Simulation summary

According to DFT (r2SCAN), RbSrBr3 (R3c) has a net magnetic moment μ of 0.00 μ_B/atom.
According to r2SCAN+rVV10, Sb2Te2Se (P21/m, #11) has a net magnetic moment μ of 0.00 μ_B/atom.